Calculated properties

Crystal	Case	Functional	Remark	Result
α-cristobalite SiO2(101) with a single-silanol density of 4.9 nm⁻²	band of the Si-O stretch of O bonded to Hf and Si (mixed with the Hf-O stretch of O bonded to Hf and Si; one mode per cell) at the reacting site before the step O-HfCl3* + tBuOH → O-HfCl2(OtBu)* + HCl (earlier: HfCl4 binds at O-H and loses Cl as HCl), 1.6 nm² surface cell	r2SCAN+rVV10	-	average interatomic distance in the bonds that stretch 1.620 Å; bond-projected interatomic force constant in Cartesian coordinates 23.5 eV/Å²; share of the assigned vibration in the band 53 %
(10-10) surface of AlN with one OH group bonded to each outermost aluminum and one hydrogen atom to each outermost nitrogen	band of the antisymmetric Al-N stretch of NH bonded to three Al (one mode per cell) at the reacting site before the step O-H* + HfCl4 → O-HfCl3* + HCl, 0.9 nm² surface cell	rev-vdW-DF2	-	average interatomic distance in the bonds that stretch 1.898 Å
amorphous InGaZnO4 surface model (OH coverage = 6.9 nm⁻²)	band of the O-H stretch of hydrogen-bonded OH bonded to Ga and In (one mode per cell) at the reacting site before the step O-ZrCl3* + H2O → O-ZrCl2(OH)* + HCl (earlier: ZrCl4 binds at O-H and loses Cl as HCl), 1.2 nm² surface cell	PBEsol	one small patch, and a learned potential made the glass; other bonds also changed, which the equation doesn't show	average interatomic distance in the bonds that stretch 1.002 Å
(0001)-oriented β-Si3N4 with 6.0 NH2 and 6.0 NH surface species per nm²	band of the symmetric Ru-C stretch of C bonded to O and Ru (one mode per cell) at the reacting site after the step Ru(chd)(CO)3 → Ru(chd)(CO)2* + CO (chd = 1,3-cyclohexadiene), 1.5 nm² surface cell	r2SCAN+rVV10	the product may have lower forms	average interatomic distance in the bonds that stretch 1.882 Å; bond-projected interatomic force constant in Cartesian coordinates 11.2 eV/Å²
hydroxyl-covered monoclinic HfO2(001) with 7.6 bridged OH groups per nm²	band of the O-H stretch of weakly hydrogen-bonded OH bonded to two Hf (one mode per cell) at the reacting site before the step O-H* + O-HfCl3* → (O)2HfCl2* + HCl (earlier: HfCl4 binds at O-H and loses Cl as HCl; one surface proton had also moved), 1.1 nm² surface cell	rev-vdW-DF2	-	average interatomic distance in the bonds that stretch 0.976 Å
Si0.5Ge0.5(100) with OH on the Si atom and H on the Ge atom of every dimer, alternating sides along the row	band of the antisymmetric C-H stretch of CH3 bonded to Si (6 modes per cell) at the reacting site after the step O-H* + SiMe3(NMe2) → O-SiMe3* + HNMe2, 1.2 nm² surface cell	rev-vdW-DF2	one random arrangement of the alloy; the product may have lower forms	average interatomic distance in the bonds that stretch 1.103 Å
otherwise hydrogen-terminated Si(110) surface	band of the antisymmetric Si-H stretch of SiH3 bonded to Ge (one mode per cell) at the reacting site after the step Si2H6(g) → SiH3* + SiH3* (at two bonded surface atoms (bare Si and bare Ge)), 1.3 nm² surface cell	r2SCAN+rVV10	the product may have lower forms	average interatomic distance in the bonds that stretch 1.486 Å; bond-projected interatomic force constant in Cartesian coordinates 16.6 eV/Å²
bare Al(111)	band of the Al-Cl stretch of Cl bonded to Al and Mo (mixed with the antisymmetric Mo-Cl stretch of Cl bonded to Al and Mo; Al-Mo stretch of Mo bonded to four Al and four Cl; 3 modes per cell) at the reacting site before the step MoCl4* → MoCl3* + Cl* (earlier: MoCl5 dissociates at its bond to Cl), 1.1 nm² cell	r2SCAN+rVV10	-	average interatomic distance in the bonds that stretch 2.336 Å; bond-projected interatomic force constant in Cartesian coordinates 4.4 eV/Å²; share of the assigned vibration in the band 47 %